HfCl₄ + CH₃SH → Hf(CH₃S)Cl₃ + HCl protolysis transition state in the gas phase, reaction path with 2S+1 = 1
functional: ωB97X-D3(BJ)
magnitude of ν_imag: 215 cm^-1
overall charge on the first reactant's atoms by Hirshfeld (stockholder) partitioning: -0.06 e

transition state of the gas-phase protolysis V(N(CH3)2)4 + N2H4 → V(N(CH3)2)3(NH2NH) + HN(CH3)2, doublet reaction channel
functional: ωB97X-D3(BJ)
magnitude of ν_imag: 1092 cm^-1
overall charge on the first reactant's atoms by Hirshfeld (stockholder) partitioning: 0.10 e
Nα − Nβ on the first reactant fragment: 0.98